Mo substituting for one Ir atom at a depth of 3.5 Å in Si-terminated IrSi(011), axis convention b < a < c; r2SCAN+rVV10 on rescaled rev-vdW-DF2 geometries (remark: the same calculation in rev-vdW-DF2 missed its lab check on pure metals); E_f(Mo_Ir) with respect to solid Mo and Ir 1.46 eV
gaseous ReO2F2, name: difluorodioxorhenium; binary-encounter-Bethe (BEB) theory on Hartree-Fock orbitals with an ωB97M-V threshold (remark: not checked against measurements; its ionization threshold is unsure; Hartree-Fock's electronic state may differ from DFT's); peak value of the total electron ionisation cross-section Q_ion 7.71 Å²; electron ionization (EI) cross-section peak energy 113 eV
free-standing (001) slab of polar orthorhombic (Pca21) ZrO2 with 6 cation layers, polar direction [001], 1×2 periodicity, OH⁻/H⁺ adsorbed on the positive/negative surface, 3 of each ion per 53 Å² cell; one-shot HSE06 on r2SCAN+rVV10 orbitals and geometries (remark: not checked against measurements; includes the effect of the field from its faces' net charge); slab energy in excess of the bulk crystal and free H2O at 0 K, divided by the total area of both surfaces 0.746 J m⁻²; E_rel w.r.t. monoclinic P21/c bulk and H2O(g) at 0 K 269.6 meV per cation
antipolar orthorhombic (Pbca) ZrO2 with Sc on 6.25% of the cation sites and compensating vacancies on 1.56% of the O sites, clamped to the polar phase's (111) plane at -3% biaxial strain, in its own lowest orientation, one quasi-random Zr30Sc2O63 cell; HSE06 on r2SCAN+rVV10 geometries (remark: not checked against measurements); shift of the highest occupied level from its position in the polar Pca2_1 film, using anion alignment -0.08 eV; ΔE_CBM vs polar Pca21 film (anion alignment) -0.12 eV
transition state of the gas-phase reaction Hf(CH3O)(MeCp)2(CH3) + SiH3NHSiH3 → Hf(N(SiH3)2)(MeCp)2(CH3) + CH3OH, singlet path; second reactant: a molecular model of an imide bridge; surface modeled: silicon nitride; ωB97X-D3(BJ); r_H–O (forming bond) 1.17 Å; BO_Mayer(H–O) of the forming bond 0.48
tetragonal (P42/nmc) phase of ZrO2 doped with Cr on 12.5% of cation sites, with 3.12% of the O sites vacant for charge compensation, unstressed, disorder represented by a single Zr28Cr4O62 quasirandom cell; HSE (remark: not checked against measurements; the tetragonal cell is distorted, and is tetragonal only on average); computed energy gap (counting any defect levels) 3.6 eV
Rh in Fm-3m, freestanding [100]-oriented nanowire, 0.83 nm in diameter,, 15-atom repeat unit; PBEsol on rescaled r2SCAN geometries (remark: not checked against measurements); formation energy per atom relative to the parent bulk crystal at 0 K 1.312 eV per atom; surface excess energy based on nominal area at 0 K 3.21 J m⁻²
AlCl3 adsorbed on the hydroxylated (10-10) surface of wurtzite ZnO carrying 3.0 terminal OH, 3.0 bridging OH and 3.0 H2O per nm², molecularly adsorbed at 0.75 per nm²; ωB97M-V//r2SCAN+rVV10 (remark: not checked against measurements; a bond of the surface opens); adsorption energy referenced to half a gas-phase Al2Cl6 molecule -2.04 eV
fluorinated β-Ga2O3(010), with 11.6 F per nm², ligand transfer F* + HCl → Cl* + HF, which hands Cl to a top Ga atom (originally bonded to 3 F and 2 O), 1.37 nm² cell; HSE06-D3(BJ)//r2SCAN+rVV10 (remark: r2SCAN+rVV10 missed its lab check on barriers; a higher saddle may lie on the way; the saddle covers only a later part of the step; the saddle may be that of another motion; the surface is metastable, as it has a lower form); transition-state energy relative to the initial state of the path 0.12 eV; relative energy of the transition state, with the separated reactants as zero -0.73 eV; overall activation barrier including product desorption (maximum energy increase from any state to a subsequent one) 0.98 eV
hafnium zirconium oxide (HfZrO4) in P2_1, carbon at an interstitial site, ordered compound, μ_i set to the pure elements; rev-vdW-DF2 with HSE06 band edges (remark: a lower state may be missing; not checked against measurements); formation energy with the Fermi level at midgap 5.21 eV; favored charge state for the Fermi level at the gap center 2 e
CaNiIn2 intermetallic in Cmcm, geometry optimized at the r²SCAN level, axis convention a < c < b; r2SCAN + Boltzmann transport with a constant mean free path (remark: this method missed its lab check; the bands' parts of the mean Hall coefficient nearly cancel, so unequal scattering could change even its sign); apparent carrier density 1/(e·abs(⟨R_H⟩)) at 295 K 11.3 ×10²² cm⁻³; μ_H(295 K) per nm of mean free path 0.376 cm²/Vs
amorphous phase of InGaZnO4 (3 K/ps quench), Ga atom (bonded to 4 O at 1.81 to 1.95 Å), pristine structure from quench run 3; r²SCAN (remark: such values missed their lab check; a learned potential made the glass); ⁷¹Ga C_Q 17.1 MHz; EFG tensor asymmetry 0.72
cyclic fragment cyclo[C(CH3)(SiI2)CHCHCHCH] on the Si-terminated PtSi(011) slab (cell axes b < a < c); r2SCAN+rVV10//rev-vdW-DF2 (remark: the same calculation in rev-vdW-DF2 missed its lab check); formation energy ΔE_f with respect to gaseous CH4, SiH4, HI and H2 2.81 eV
amorphous In-Ga oxide (In:Ga = 1:5), O atom (bonded to 2 In and 1 Ga; to 2 In and 2 Ga without the defect; 3.13 Å from the defect) at interstitial H (charge -1; as H on metal; nearest metals Ga at 1.7 Å, Ga at 1.8 Å, Ga at 2.3 Å, Ga at 2.8 Å and In at 3.3 Å); r²SCAN (remark: such values missed their lab check; a learned potential made the glass; usually not the lowest form at this charge); electric quadrupole coupling constant C_Q of the O-17 nucleus 4.29 MHz; EFG tensor asymmetry 0.35
bond scission of adsorbed SiCl2OH that gives SiCl2* and OH* on Si-terminated WSi2(112) with the tetragonal crystal structure; RPBE//rev-vdW-DF2 (remark: no saddle, as the path falls straight to the products; the top lies below the separated reactants or products); E_max(proposed path) − E(adsorbed reactant) -0.04 eV
CuAl2 intermetallic in I4/mcm, unsupported (101) film with a thickness of 0.75 nm, made, atomic layers: 12, termination: Al on Cu (both surfaces), as-cut outer layer spacing: 0.34 Å, adsorbate: H (ordered, top surface, 4.3 atoms/nm²), temperature: 300 K, current direction: [1-1-1], projection: atomic spheres; r²SCAN; fraction of the ballistic conductance carried by layer 12 from the top (Al) 6.8 %
free-standing θ-Al2O3(001) slab (C2/m) with 6 cation layers, indexed on a 11.8 × 2.9 × 5.6 Å cell, 2×1 cell, with 1 × (3 O replaced by 2 N) on each face per 34 Å² cell; r2SCAN+rVV10 (remark: not checked against measurements); avg. bond length (cation layer no. 1 from the surface, top/bottom avg.) 1.832 Å; avg. bond length (cation layer no. 2 from the surface, top/bottom avg.) 1.845 Å; avg. bond length (cation layer no. 3 from the surface, top/bottom avg.) 1.850 Å
polar orthorhombic (Pca21) Hf0.5Zr0.5O2 with Se on 3.12% of the anion sites, unstressed, disorder represented by a single Hf16Zr16O62Se2 quasirandom cell; r2SCAN+rVV10; ⟨ε^S⟩, static relative permittivity 25.2; static k value along the long a-axis at fixed strain 21.9; b-axis static k value at fixed strain 25.7; κ along the polar axis c (static, fixed strain) 28.0
aqueous-phase silicon–oxygen bond scission by HF in silicon oxynitride modeled as the SiF3-OSi(NH2)3 cluster, with 3 extra explicit water molecules and 1 M etchant, via an associative route other than the lowest route identified; LC-ωPBE-D3(BJ)/SMD//B3LYP-D4 (remark: this method missed its lab check); Gibbs free energy barrier at 25 °C (largest rise from the reactants or any preceding minimum) 41.9 kJ mol⁻¹
amorphous In-Ga-Zn oxide (In:Ga:Zn = 2:2:1), Zn atom (bonded to 3 O at 1.85 to 2.03 Å), defect-free, quenched sample 3; r2SCAN with semicore states (remark: such values missed their lab check; a learned potential made the glass); QCC C_Q for Zn-67 49.1 MHz
the reaction CH3CH(C)NCHC* + O* → CH3C(C)NCHC* + OH* on Ni(111); harmonic transition-state theory on optB88-vdW//rev-vdW-DF2 (remark: the same calculation in rev-vdW-DF2 missed its lab check on barriers); log10 of the forward rate coefficient in s⁻¹ per surface site at 200 °C, for unit coverages of the reactants 4.6; log10 of the forward rate coefficient in s⁻¹ per surface site at 300 °C, for unit coverages of the reactants 6.1; log10 of the forward rate coefficient in s⁻¹ per surface site at 400 °C, for unit coverages of the reactants 7.2; log10 of the reverse rate constant in s⁻¹ at 300 °C, per site at unit coverages 2.3
Ruddlesden-Popper Sr4Ti3O10 with 1 La for Sr and 1 Al for Ti in 2 formula units, lowest arrangement found, stress-free, space group C2, the ideal Ruddlesden-Popper cell's axes a ≤ b; DFT-LDA (remark: not checked against measurements; the soft mode is very sensitive to the pseudopotentials; includes local shifts around the defects); point-charge polarization with formal ionic charges 0.8 μC cm⁻²
2×1-reconstructed Si(100) slab with both atoms of every dimer singly Cl-terminated, C atom (bonded to H, C and N; one of 2 alike) of intact adsorbed imidazole, coverage = 0.85/nm2; r2SCAN ΔSCF on r2SCAN+rVV10 geometries (remark: not checked against measurements; a bond of the surface opens); initial-state part of the C 1s shift (relative to C bonded to H, C and N in gaseous imidazole, 1.37 and 1.37 Å from its heavy neighbours) 2.84 eV
the gas-phase dissociative ionization e⁻ + Ta(SH)3 → Ta(SH)2 + SH⁺ + 2 e⁻; PBE0-D3(BJ)//ωB97X-D3(BJ) (remark: not checked against measurements; a ground state's spin is unsure; the neutral has a lower form); thermodynamic threshold energy at 0 K 14.24 eV